First-principles data

We ran r²SCAN+rVV10 on NbNi2 (Fd-3m) and found that its volume per atom is 12.6 Å3/atom.
When ordered In0.25Ga0.75As0.25Sb0.75 (Cm) (at 6 GPa) is calculated with GGA-PBEsol (remark: without LO-TO splitting), the top zone-centre optical mode is 202 cm⁻¹.
We ran vdW-DF2 on NbW3 (Immm) and found that its D(E) averaged from about 0.2 eV below to about 0.2 eV above EF is 0.431 states/eV per atom and its energy relative to the Fm-3m phase is 8.34 meV per atom.
When ordered In0.5Ga0.5As0.5P0.5 (P-4m2) is calculated with SOGGA11-X, the volume per atom is 24.3 Å3/atom.
When LaCuC2 (Cmcm) is calculated with rMS-RPBEl, the computed band gap Eg is 0.00 eV.
When MgTaN2 (P4/mmm) is calculated with GGA-PBEsol, the bulk resistivity at room temperature is 12.5 μΩ·cm.
We ran GGA-PBEsol on NbNiRhAl3 (I4/mmm) and found that its isotropic aggregate VP is 6.202 km s⁻¹, its shear sound speed (polycrystalline) is 3.061 km s⁻¹ and its θD^el is 426.5 K.
When In2ZnZrN4 (Pm) is calculated with RPA@r²SCAN, the E_f is -0.45 eV/atom.